Simulation summary

compound  symmetry  case  theory  result
Pb7Se2Te5  P-1  Sb substituting for Pb (site 1 of 4), 1 in 14  DFT (LDA)  calculated energy of the lowest unoccupied state relative to the highest occupied state 0.000 eV
CaMg4Pd2  #136  -  MACE-MPA-0 (machine-learned potential)  enthalpy of formation -0.5 eV/atom
Sb2Te2Se  #8  -  r2SCAN+D3(BJ)  VRH shear modulus G 19.15 GPa; Young's modulus (Voigt–Reuss–Hill average) 47.42 GPa; excess enthalpy over a mechanical mixture of R-3m Sb2Te3 and R-3m Sb2Se3 9.657 meV atom⁻¹; Poisson's ratio (Voigt–Reuss–Hill average) 0.238
Sr2NiAuN  #123  neutral H_i, vs. pure elements, 30 atoms/cell  r2SCAN+SOC  formation energy E_f 0.0 eV
NiCu4  #139  neutral Va_Cu (next to 8 Cu and 4 Ni), Ni-rich limit, 25-atom supercell  SevenNet-l3i5 (machine-learned potential)  formation energy E_f 1.2 eV
Ni2Zn2Ge(10-10) surface  #164  10.2-Å-thick slab  DFT-PBEsol  work function φ 4.4 eV
Y3CuAl3Si2  #157  Ga_Al, sublattice concentration 1/9  PET-OMat-S (machine-learned potential)  substitutional energy 0.1 eV
PtAl2  -  (311) thin film, ~7 Å thick  WC  density of states within about 0.2 eV of the Fermi energy 0.536 states/eV per atom